Calculated properties

## magnesium telluride (MgTe) (R-3m)
PET-MAD-S 1.6+D3(BJ) (machine-learned potential) results
formation energy: -0.98 eV/atom
lab value: MgTe (phase not stated): formation enthalpy = -209.3 kJ/mol (298.15 K)

## CaIn$_{2}$Bi (P4/mmm), neutral calcium antisite on the bismuth site, 32-atom cell
HSE12 results
density of states within about 0.4 eV of the Fermi level: 0.365 states/eV per atom

## Hf$_{2}$MnB$_{2}$ (P4/mbm), molybdenum replacing manganese, 1 in 6
r²SCAN results
lattice constant a: 6.112 Å
lattice constant c: 3.341 Å
mean distance from the doped site to its 12 nearest neighbours: 2.708 Å
change in volume per atom: 1.497 %

## Sr$_{4}$BiBr$_{5}$ (C2/m)
r²SCAN results
formation energy: -2.18 eV/atom

## Hf2TiN (Immm), (010) surface, 4.1 Å film
MS0 results
remark: doubtful: it includes the strain energy of another functional's geometry
surface energy: 1.88 J/m2

## FePd$_{3}$Cu (110) surface (Cmcm), 7.6 Å film
r²SCAN results
density of states within about 0.2 eV of the Fermi level: 0.525 states/eV per atom
largest spin moment on one atom: 3.589 μB

## ScBiSb2Se6 (Cm)
r2SCAN+rVV10 results
remark: doubtful: it includes the strain energy of another functional's geometry
formation energy: -0.72 eV/atom

## rubidium hexatitanate (Rb$_{2}$Ti$_{6}$O$_{13}$) (C2/m), neutral vacant titanium site (site 2 of 3), 42-atom cell, from the pure elements
SOGGA results
remark: doubtful: it includes the strain energy of another functional's geometry
formation energy: 14.88 eV

## ZrPtNi4 (F-43m), neutral Ni vacancy, 24-atom cell
DFT-LDA results
density of states within about 0.4 eV of the Fermi level: 1.224 states/eV per atom
net spin moment of the cell: 0.013 μB
largest spin moment on one atom: 0.002 μB

## MgCdZn2O4 (P-42m)
DFT-LDA results
calculated widest gap near the Fermi level: 0.765 eV
calculated gap between filled and empty levels: 0.765 eV

## In$_{7}$GaSe$_{6}$S$_{2}$ (P1)
SCAN+rVV10 results
calculated widest gap near the Fermi level: 0.780 eV
calculated gap between filled and empty levels: 0.780 eV

## hR24-tungsten triboride (10-10) surface, 4.5 Å film
GGA-PBEsol results
surface energy: 3.77 J/m2